Computed values

the reaction Hf(CH3)2* + H* → Hf(CH3)* + CH4* on Si-terminated HfSi(210) (axes b < c < a)
functional: optB88-vdW//rev-vdW-DF2
remark: the same calculation in rev-vdW-DF2 missed its lab check; the saddle is only one stage's, and another may be higher; a lower minimum lies just before the saddle; DFT didn't follow the whole path
activation energy E_a (reference: reactants adsorbed separately): 1.01 eV